zinc-blende mercury(II) selenide(110) surface in F-43m, No. 216, 13.1 Å film
functional: r2SCAN+D3(BJ)
remark: doubtful: it includes the strain energy of another functional's geometry
surface energy per unit area: 0.29 J m-2

Ga2TeSe, two-dimensional (2D) nanosheet
functional: revPBE
electron affinity (EA): 3.73 eV